Computed values

## ScLaPt$_2$Al$_2$ in P$\bar{3}$m1
rev-vdW-DF2 results
density of states N(E) averaged over approximately E$_F$ ± 0.2 eV: 0.722 states/eV per atom

## HfZrCSe in P$\bar{6}$m2, fixed HfZrCS cell
WC results
density of states N(E) averaged over approximately E$_F$ ± 0.2 eV: 0.171 states/eV per atom

## V$_4$CN$_3$ in Cmm2, fixed Ta$_4$CN$_3$ cell
revTPSS results
density of states N(E) averaged over approximately E$_F$ ± 0.2 eV: 0.777 states/eV per atom

## Mn$_4$GaAl in Cmmm, biaxially strained by -3.6% in the (001) plane, cell otherwise fixed
HSE06 hybrid DFT results
density of states N(E) averaged over approximately E$_F$ ± 0.2 eV: 0.600 states/eV per atom
strain energy: 56.20 meV/atom
mean biaxial stress (tension positive): -24.26 GPa

## MgAu$_2$Sn in Pm
rMS-RPBEl results
density of states N(E) averaged over approximately E$_F$ ± 0.2 eV: 0.332 states/eV per atom
Fermi-surface average of v$_F$: 8.735 10⁵ m/s

## Hf$_2$CS in R$\bar{3}$m
DFT-LDA results
density of states N(E) averaged over approximately E$_F$ ± 0.2 eV: 0.314 states/eV per atom
Fermi-surface average of v$_F$: 4.364 10⁵ m/s
total-energy difference E − E_P63/mmc: 101.5 meV/atom
free-carrier plasma energy averaged over all directions: 3.370 eV
ω$_p$ (basal plane): 3.985 eV
direction-averaged ρλ: 22.57 10⁻¹⁶ Ω m²

## Ba$_2$NiCuAs$_2$ in P$\bar{6}$m2, fixed Ba$_2$NiAuAs$_2$ cell
DFT (PBEsol) results
density of states N(E) averaged over approximately E$_F$ ± 0.2 eV: 0.600 states/eV per atom
degree of spin polarisation around E$_F$: -12.95 %
largest local magnetic moment (spin contribution): 0.111 μ_B
free-carrier plasma energy averaged over all directions: 2.765 eV
ω$_p$ (basal plane): 3.376 eV
direction-averaged ρλ: 25.67 10⁻¹⁶ Ω m²

## MoCu4Al in Cmmm
optB88-vdW results
density of states N(E) averaged over approximately E$_F$ ± 0.2 eV: 0.488 states/eV per atom